First-principles data

amorphous In-Ga-Zn oxide (In:Ga:Zn = 3:2:1), O atom (bonded to 2 In, 1 Ga and 1 Zn; 3.86 Å from the defect) at interstitial H (charge +1; as a hydroxyl; nearest metals Ga at 2.4 Å, Ga at 2.6 Å, Ga at 2.6 Å, In at 2.6 Å and In at 2.9 Å)
functional: HSE06 on r2SCAN geometries
remark: such values missed their lab check; a learned potential made the glass; the sign means little, as η is near 1
quadrupole coupling C_Q of ¹⁷O: 2.61 MHz

a-InZnO (In:Zn = 2:1), O atom (bonded to 2 In and 2 Zn; 3.24 Å from the defect) at an O vacancy (charge +2; the missing O was bonded to 3 In; nearest metals In at 2.3 Å, In at 2.7 Å, In at 2.8 Å, Zn at 2.9 Å and Zn at 3.0 Å)
functional: HSE06 on r2SCAN geometries
remark: such values missed their lab check; a learned potential made the glass; includes a lasting rearrangement of the glass
quadrupole coupling C_Q of ¹⁷O: 1.12 MHz

amorphous Ga-Zn oxide (Ga:Zn = 2:1), O atom (bonded to 2 Ga and 1 Zn; 3.32 Å from the defect) at an O vacancy (charge 0; the missing O was bonded to 2 Ga and 1 Zn; nearest metals Zn at 1.3 Å, Ga at 1.6 Å, Ga at 2.8 Å, Ga at 3.2 Å and Ga at 3.5 Å)
functional: LAK on r2SCAN geometries
remark: such values missed their lab check; a learned potential made the glass; includes a lasting rearrangement of the glass
quadrupole coupling C_Q of ¹⁷O: 3.16 MHz

amorphous mixed oxide of indium, gallium and zinc in the atomic proportions 5:1:3, O atom (bonded to 2 In and 2 Zn at 1.97 to 2.15 Å), melt-quench model no. 6, without defects
functional: LAK on r2SCAN geometries
remark: such values missed their lab check; a learned potential made the glass
quadrupole coupling C_Q of ¹⁷O: 3.30 MHz

amorphous mixed oxide of indium, gallium and zinc in the atomic proportions 10:1:1, O atom (bonded to 1 In, 1 Ga and 1 Zn at 1.82 to 2.07 Å), melt-quench model no. 7, without defects
functional: LAK on r2SCAN geometries
remark: such values missed their lab check; a learned potential made the glass
quadrupole coupling C_Q of ¹⁷O: 4.12 MHz

amorphous In-Ga-Zn oxide (In:Ga:Zn = 2:3:1), O atom (bonded to 2 In and 1 Zn at 1.88 to 2.09 Å), defect-free, quenched sample 4
functional: LAK on r2SCAN geometries
remark: such values missed their lab check; a learned potential made the glass
quadrupole coupling C_Q of ¹⁷O: 5.54 MHz

amorphous mixed oxide of indium, gallium and zinc in the atomic proportions 2:1:3, O atom (neighbours Zn at 2.07 Å (which has 4 O), In at 2.12 Å (6 O), In at 2.12 Å (6 O), Zn at 2.18 Å (4 O), Zn at 2.40 Å (5 O); 2.4 Å from the defect) at an O vacancy with one H 2.6 Å away (charge -1; as H on metal; the missing O was bonded to 3 In and 1 Zn; the metals nearest to the vacant site are In at 1.8 Å, Zn at 2.3 Å, In at 2.3 Å, In at 2.6 Å and Zn at 2.8 Å)
functional: DFT-r2SCAN
remark: such values missed their lab check; a learned potential made the glass; it may ionize in a larger cell; metals trap two of the electrons, and in HSE06 such forms are almost never as stable as charge +1; the sign means little, as η is near 1
quadrupole coupling C_Q of ¹⁷O: 2.55 MHz
field-gradient asymmetry η: 0.88

a-InGaO (In:Ga = 3:1), O atom (bonded to 3 In and 1 Ga; 3.35 Å from the defect) at an O vacancy (charge +2; the missing O was bonded to 2 In and 1 Ga; nearest metals In at 2.3 Å, Ga at 2.3 Å, In at 2.4 Å, Ga at 3.2 Å and In at 3.4 Å)
functional: HSE06 on r2SCAN geometries
remark: such values missed their lab check; a learned potential made the glass; includes a lasting rearrangement of the glass
quadrupole coupling C_Q of ¹⁷O: -2.95 MHz

amorphous mixed oxide of indium, gallium and zinc in the atomic proportions 3:1:1, O atom (bonded to 3 In; 3.99 Å from the defect) at interstitial H (charge -1; as a hydroxyl; nearest metals Zn at 2.6 Å, In at 2.9 Å, In at 2.9 Å, Ga at 3.0 Å and In at 3.1 Å)
functional: HSE06 on r2SCAN geometries
remark: such values missed their lab check; a learned potential made the glass; it may ionize in a larger cell; metals trap two of the electrons, and in HSE06 such forms are almost never as stable as charge +1
quadrupole coupling C_Q of ¹⁷O: 3.92 MHz

amorphous mixed oxide of indium, gallium and zinc in the atomic proportions 1:3:2, O atom (bonded to 1 Ga and 2 Zn; 3.56 Å from the defect) at interstitial H (charge -1; as a hydroxyl; nearest metals Zn at 2.4 Å, Zn at 2.4 Å, Zn at 2.4 Å, Ga at 2.6 Å and In at 2.7 Å)
functional: DFT-r2SCAN
remark: such values missed their lab check; a learned potential made the glass; metals trap two of the electrons, and in HSE06 such forms are almost never as stable as charge +1; includes a lasting rearrangement of the glass
quadrupole coupling C_Q of ¹⁷O: 4.83 MHz
field-gradient asymmetry η: 0.84

a-InZnO (In:Zn = 1:3), O atom (bonded to 1 In and 2 Zn; to 2 In and 2 Zn without the defect; 2.80 Å from the defect) at an O vacancy holding one H (charge -1; as H on metal; the missing O was bonded to 3 In and 1 Zn; nearest metals Zn at 1.8 Å, In at 1.9 Å, Zn at 2.0 Å, In at 2.8 Å and In at 3.7 Å)
functional: HSE06 on r2SCAN geometries
remark: such values missed their lab check; a learned potential made the glass; it may ionize in a larger cell; metals trap two of the electrons, and in HSE06 such forms are almost never as stable as charge +1; includes a lasting rearrangement of the glass
quadrupole coupling C_Q of ¹⁷O: 4.12 MHz

a-InZnO (In:Zn = 1:2), O atom (bonded to 2 In and 2 Zn; 2.43 Å from the defect) at interstitial H (charge -1; as H on metal; nearest metals Zn at 1.6 Å, In at 1.8 Å, Zn at 2.4 Å, Zn at 2.9 Å and Zn at 3.1 Å)
functional: HSE06 on r2SCAN geometries
remark: such values missed their lab check; a learned potential made the glass; usually not the lowest form at this charge
quadrupole coupling C_Q of ¹⁷O: -2.62 MHz

amorphous Ga2O3, O atom (bonded to 3 Ga; 3.20 Å from the defect) at an O vacancy (charge 0; the missing O was bonded to 3 Ga; nearest metals Ga at 1.4 Å, Ga at 1.7 Å, Ga at 2.3 Å, Ga at 3.0 Å and Ga at 3.6 Å)
functional: DFT-r2SCAN
remark: such values missed their lab check; a learned potential made the glass
quadrupole coupling C_Q of ¹⁷O: 5.04 MHz
field-gradient asymmetry η: 0.50

a-GaZnO (Ga:Zn = 1:2), O atom (bonded to 1 Ga and 3 Zn; 3.25 Å from the defect) at an O vacancy (charge +2; the missing O was bonded to 1 Ga and 3 Zn; nearest metals Ga at 1.8 Å, Zn at 2.2 Å, Zn at 2.3 Å, Zn at 2.3 Å and Zn at 3.1 Å)
functional: HSE06 on r2SCAN geometries
remark: such values missed their lab check; a learned potential made the glass
quadrupole coupling C_Q of ¹⁷O: 3.28 MHz

amorphous In-Ga-Zn oxide (In:Ga:Zn = 1:3:6), O atom (bonded to 1 In and 3 Zn; 3.05 Å from the defect) at an O vacancy holding two H (charge 0; as two H on metals; the missing O was bonded to 4 Zn; nearest metals Zn at 1.8 Å, Zn at 2.1 Å, Zn at 2.4 Å, Zn at 2.8 Å and Ga at 3.4 Å)
functional: HSE06 on r2SCAN geometries
remark: such values missed their lab check; a learned potential made the glass
quadrupole coupling C_Q of ¹⁷O: -1.77 MHz

amorphous In-Ga oxide (In:Ga = 1:1), O atom (bonded to 2 In and 1 Ga at 1.87 to 2.13 Å), defect-free, quenched sample 7
functional: LAK on r2SCAN geometries
remark: such values missed their lab check; a learned potential made the glass
quadrupole coupling C_Q of ¹⁷O: 4.04 MHz